Simulation summary

PET-MAD-S 1.6 (machine-learned potential) gives tetragonal AsNb (I4<sub>1</sub>md, #109) an isotropic shear modulus μ (Hill approximation) of 87.64 GPa, an E<sub>Hill</sub> of 221.2 GPa, an elastic stiffness coefficient c<sub>11</sub> of 261.8 GPa, an elastic stiffness coefficient c<sub>12</sub> of 131.7 GPa, an elastic stiffness coefficient c<sub>13</sub> of 107.5 GPa and an elastic stiffness coefficient c<sub>33</sub> of 199.0 GPa.
PBEsol gives orthorhombic Au<sub>4</sub>CuTi (Amm2, #38) (periodic 1/1 multilayer) an average bond length from Ti to its 12 closest atoms of 2.814 Å.
PET-OMAD-S (machine-learned potential) predicts that monoclinic AgAlBrGaS<sub>3</sub> (Cm, #8) (periodic 1/1 multilayer) has an atomic volume of 23.1 Å³/atom.
PBEsol predicts that orthorhombic TaTiW<sub>2</sub> (Pmmm, #47) (periodic 3/3 multilayer) has a calculated bandgap energy of 0.00 eV.